First-principles data

Task: estimate the r²SCAN result for an O atom (bonded to 2 In, 1 Ga and 1 Zn; 3.17 Å from the defect) (the higher in shift of 2 such) at an O vacancy (charge +2; the missing O was bonded to 2 Ga and 1 Zn; nearest metals Zn at 2.3 Å, Ga at 2.5 Å, Ga at 2.7 Å, In at 3.3 Å and Ga at 3.8 Å) in low-density a-InGaZnO4 (ρ = 5.24 g/cm³) (remark: not checked against measurements; a learned potential made the glass; includes a lasting rearrangement of the glass; without the cell's charged background, about 0.2 eV higher per unit of positive charge; with the core hole its sign may differ).
Answer: O 1s binding energy shift in the initial-state approximation, relative to the O mean in the pristine film 0.51 eV and O 1s binding energy shift in the initial-state approximation, relative to the same atom without the defect -0.08 eV